We ran RPBE//rev-vdW-DF2 on the reaction Ru(chd)(CO)3* → Ru(CO)3* + chd* on Ru(0001) precovered with 1.3 chd per nm² (1.59 nm² cell, chd: 1,3-cyclohexadiene) (remark: the search may have missed a lower arrangement of the layer) and found that its activation barrier from the adsorbed reactant is 1.59 eV and its energy of the transition state relative to the gas-phase reactant is 0.75 eV.
When a single Ge-for-Ru substitution 2.1 Å under the mixed Al–Ru termination of RuAl(110) is calculated with rev-vdW-DF2, the height of Ge above the clean surface's top atoms is -1.92 Å, the displacement of Ge from the lattice site is 0.20 Å, the distance from Ge to the nearest Ru is 2.55 Å, the distance from Ge to the nearest Al is 2.70 Å, the Bader charge of Ge is -0.42 e and the largest displacement of a host atom is 0.42 Å.
When atomic O adsorbed on fluorinated monoclinic HfO2(-111), with 18.3 F per nm² (0.76/nm² coverage) is calculated with r²SCAN+rVV10 (remark: the surface is metastable, as it has a lower form; a bond of the surface opens), the net Bader charge on the adsorbate is -0.67 e, the vacuum level shift on adsorption is -0.20 eV and the magnitude of the adsorbate's Hirshfeld spin moment is 0.00 μB.
We ran HSE06 ΔSCF on r²SCAN+rVV10 geometries on a C atom (in C5H8O2; bonded to 3 H and C; one of 2 alike) of reacted acetylacetone (enol) (turned into C6H11O2 (with CH3 from the slab, on Si)) on (101)-oriented α-cristobalite SiO2 with surface concentrations of 2.4 × 10¹⁴ OSi(CH3)3/cm² and 2.4 × 10¹⁴ OH/cm² (adsorption density 0.61 nm⁻²) (remark: not checked against measurements; one of several forms of this termination; other products may be lower) and found that its core-level C 1s binding-energy shift (relative to C bonded to 3 H and C in gaseous Hacac, 1.50 Å from its heavy neighbour) is -1.54 eV.
We ran r²SCAN on an O atom (bonded to 2 In and 1 Ga; 2.81 Å from the defect) at an O vacancy (charge 0; the missing O was bonded to 1 In and 2 Ga; nearest metals Ga at 1.6 Å, Ga at 1.8 Å, In at 2.2 Å, Ga at 3.2 Å and Ga at 3.5 Å) in amorphous indium-gallium oxide (1:2 In:Ga) (remark: such values missed their lab check; a learned potential made the glass) and found that its quadrupole coupling C_Q of ¹⁷O is 3.80 MHz and its field-gradient asymmetry η is 0.26.
When an O atom (bonded to 2 In and 2 Zn; 2.73 Å from the defect) at interstitial H (charge -1; as H on metal; nearest metals Zn at 1.7 Å, Zn at 1.7 Å, Ga at 2.2 Å, In at 2.8 Å and In at 3.0 Å) in a-InGaZnO4 is calculated with r²SCAN (remark: not checked against measurements; a learned potential made the glass; usually not the lowest form at this charge; without the cell's charged background, about 0.2 eV higher per unit of positive charge; with the core hole its sign may differ), the initial-state O 1s binding-energy shift (relative to its element's mean in the defect-free film) is -0.05 eV and the initial-state O 1s binding-energy shift (relative to the same atom without the defect) is -0.30 eV.
When the reaction Si-CH3 + H2 → Si-H + CH4 of one molecule with one Si-CH3 bond in organosilicate glass (SiCOH) with one methyl group to three Si (modelled as Si30C10O55H30) (at one 1.83 Å bond picked as typical, with the attacked Si bonded to 3 O and 1 C, and the leaving C to 3 H and 1 Si at angles of 109°, 111° and 113° to the bond, with the molecule beside it, before it reacts) is calculated with r²SCAN+rVV10 (remark: the glass is a bond-switching model), the distance from the attacked Si to the leaving C is 1.83 Å, the distance from the attacked Si to the molecule's attacking H is 4.09 Å, the distance from the molecule's attacking H to the transferred H is 0.75 Å and the distance from the leaving C to the transferred H is 3.52 Å.
When the gas-phase dissociative electron attachment e⁻ + WCl2(OH) → WCl(OH) + Cl⁻ is calculated with CCSD(T)//ωB97X-D3(BJ) (remark: not checked against measurements; a ground state's spin is unsure), the thermochemical threshold energy at 0 K is 0.67 eV.